Simulation summary

TiSi2C3 (Imm2)
functional: DFT (PBEsol)
lowest optical phonon frequency at Γ (imaginary shown as negative): 210.7 cm^-1

BaRh2GaAs (I4mm), Hg_Ga center, substitution level 1/5
functional: r²SCAN+SOC
substitution energy E_sub: 1.1 eV

InAl4Sb5 (Imm2)
functional: hybrid DFT (HSE06)
strong optical absorption onset E_onset at 10 μm⁻¹: 2.502 eV
589 nm reflectivity: 35.18 %
n(589 nm): 3.913
optical extinction coefficient at a wavelength of 589 nm: 0.103
n(193 nm): 0.929
optical extinction coefficient at a wavelength of 193 nm: 2.438

CrB-type NbB, Ga_B center, substitution level 1/14
functional: SOGGA11
electronic density of states near the Fermi level (within about 0.4 eV): 0.256 states/eV per atom

NbRh2Al3, thin (110)-oriented layer, roughly 8 angstroms thick, using the ordered phase's crystallographic axes, outermost aluminum atoms replaced by silver
functional: AM05
E_vac − E_F: 4.5 eV

TiSi2 (P3_212), Cd_Ti center, substitution level 1/9
functional: DFT (PBEsol)
substitution energy E_sub: 3.6 eV

Rb2K2Cd2SnSi (Amm2)
functional: DFT (PBEsol)
average volume per atom: 36 Å3/atom

CsKSSe (P3m1)
functional: TASK
theoretical band gap E_g: 2.3 eV